When CdC5N4H5Cl3 in P21/c is calculated with r²SCAN+U, scaled to measurement, the Mn²⁺ emission energy (r2SCAN+U) is 1.87 eV. When MgAs2O6 in P-31m is calculated with r²SCAN+U, scaled to measurement, the Mn²⁺ emission energy (r2SCAN+U) is 2.01 eV. When takedaite (tricalcium borate) is calculated with r²SCAN+U, scaled to measurement, the Mn²⁺ emission energy (r2SCAN+U) is 2.20 eV. When CaSbS2Br in Pnma, no. 62 is calculated with r²SCAN+U, scaled to measurement, the Mn²⁺ emission energy (r2SCAN+U) is 1.68 eV. When magnesium gallium selenide in I-4, no. 82 is calculated with r²SCAN+U, scaled to measurement, the Mn²⁺ emission energy (r2SCAN+U) is 2.11 eV. We ran r²SCAN+U, scaled to measurement on orthorhombic calcium bismuth tantalate and found that its Mn²⁺ emission energy (r2SCAN+U) is 2.03 eV. We ran r²SCAN+U, scaled to measurement on CaGeO3 wollastonite in P-1 and found that its Mn²⁺ emission energy (r2SCAN+U) is 1.99 eV. We ran r²SCAN+U, scaled to measurement on monocalcium gallate in Fd-3m, no. 227 and found that its Mn²⁺ emission energy (r2SCAN+U) is 2.42 eV. When ordered MgTe0.25Se0.5S0.25 in Pmn21, no. 31 (ion: Mn2+, site: Mg) is calculated with r²SCAN+U, scaled to measurement, the Mn²⁺ emission energy (r2SCAN+U) is 2.32 eV. When corundum-type Mg4Ta2O9 in P-3c1 is calculated with r²SCAN+U, scaled to measurement, the Mn²⁺ emission energy (r2SCAN+U) is 1.68 eV. We ran r²SCAN+U, scaled to measurement on orthorhombic CaHfO3 in Pnma and found that its Mn²⁺ emission energy (r2SCAN+U) is 2.10 eV. When Ca2SnBr6 in R-3m is calculated with r²SCAN+U, scaled to measurement, the Mn²⁺ emission energy (r2SCAN+U) is 2.05 eV.